compound, space group, functional, result
Nb₃SnSe₆, "P6₃22, No. 182", DFT-r2SCAN, NN Nb–Se separation 2.60 Å; NN Sn–Se separation 2.94 Å
BiIn₂Au₈, "P1̄, No. 2", DFT-r2SCAN, Au–Au nearest-neighbor distance 2.74 Å; NN Au–In separation 2.88 Å; NN Au–Bi separation 2.97 Å
Tl₃Nd, "Pm3̄m, No. 221", DFT-r2SCAN, NN Nd–Tl separation 3.39 Å
AuMg₄Ca, "Pmma, No. 51", DFT-r2SCAN, NN Mg–Au separation 2.69 Å; NN Ca–Au separation 3.03 Å